First-principles data

- Rb2Pd in Fm-3m: r2SCAN enthalpy of formation 0.11 eV per atom
- Li3Cu3Ag in P-6m2: r2SCAN enthalpy of formation -0.04 eV per atom